Calculated properties

Mn<sub>2</sub>SbO<sub>6</sub> (space group P4<sub>2</sub>/mnm, no. 136) | r2SCAN+U | net magnetization 0.8 μB/atom
Cu<sub>3</sub>O<sub>4</sub> (space group P2<sub>1</sub>/c, no. 14) | DFT (r2SCAN) | maximum on-site magnetic moment 0.21 Bohr magnetons | magnitude of the spin polarisation P at the Fermi energy 51 %
BaYCuSe<sub>3</sub> (space group P2<sub>1</sub>/m, no. 11) | HSEsol | ΔH<sub>f</sub> -1.8 eV per atom
Zr<sub>3</sub>Be<sub>2</sub>C<sub>4</sub> (space group R-3m, no. 166) | DFT (r2SCAN) | mean atomic volume 11 A^3/atom